DFT results

PBEsol gives B19 WIr an E_f of -0.3 eV atom⁻¹.
r2SCAN gives Y3LuNi4Sb4 in P-43m an E_f of -1.0 eV atom⁻¹.
PBE+D3(BJ) predicts that Bi4Se3S3 in P2/m has an E_f of -0.4 eV atom⁻¹.
SevenNet-l3i5 (machine-learned potential) predicts that chalcopyrite magnesium silicon arsenide in I-42d has an E_f of -0.3 eV atom⁻¹.
r2SCAN gives CoNiTi2O6 in R3 (remark: not the ground state; doubtful: it includes the strain energy of another functional's geometry) an E_f of -2.5 eV atom⁻¹.
PBE gives NbSe4 in P4/mcc an E_f of -0.5 eV atom⁻¹.
PBE gives ScNbInC in P63mc an E_f of -0.6 eV atom⁻¹.
SevenNet-l3i5 (machine-learned potential) predicts that monoclinic barium bismuth oxide in C2/m has an E_f of -1.8 eV atom⁻¹.
PET-OMat-S (machine-learned potential) gives Y3Sc3FeP2 in Amm2 an E_f of -0.7 eV atom⁻¹.
RPBE predicts that Li16Nb2N8O in R-3 (remark: doubtful: it includes the strain energy of another functional's geometry) has an E_f of -0.8 eV atom⁻¹.
PET-OMat-S (machine-learned potential) gives PdRuIrNiSi8 in P2/m an E_f of -0.4 eV atom⁻¹.
PBE+D3(BJ) gives a nanosheet of Sb2SeTe2 in Pm (1 layer) an E_f of -0.1 eV atom⁻¹.